Computed values

Ir substituting for one Ti atom at a depth of 1.1 Å in Si/Ti-terminated Ti5Si3(0001) | rev-vdW-DF2 (remark: this method missed its lab check on pure metals) | substitution energy of Ir for Ti relative to bulk Ir and bulk Ti -0.37 eV | energy of segregation from the corresponding site 3.8 Å deep to this site (negative if favorable) -0.15 eV
bare aluminum (111) substrate, band of the Al-Cl stretch of Cl bonded to Al (one mode per cell) at the reacting site after the step MoCl5 → MoCl4* + Cl*, supercell cross-section 1.1 nm² | r2SCAN+rVV10 (remark: such values missed their lab check in r2SCAN+rVV10; the product may have lower forms) | harmonic normal-mode frequency 436 cm⁻¹
amorphous Si52N56H16 (a model of Si-rich SiN:H at 13 at.% H concentration), reaction Si-Si + H2 → Si-H + H-Si of one molecule with one Si-Si bond, via the lowest-energy TS located among the bonds studied | r2SCAN+rVV10 (remark: barely checked against measurements; the glass is a bond-switching model; probably about 0.2 eV too low, to judge by coupled cluster on molecules) | barrier height from the molecule's lowest-energy configuration adjacent to the bond 1.46 eV
β-Si3N4(0001) terminated with 6.0 NH2 and 6.0 NH groups per nm², reaction N-SiH2(NHtBu)* + H → N-SiH(NHtBu)* + H2 (hydrogen abstraction by a radical; following N-H* + SiH2(NHtBu)2 → N-SiH2(NHtBu)* + tBuNH2; the grafted Si is bonded to one NH of the surface), slab area 1.50 nm² per cell | r2SCAN+rVV10 (remark: no other adsorption site was searched) | ZPE correction to the pre-reaction adsorption energy 0.04 eV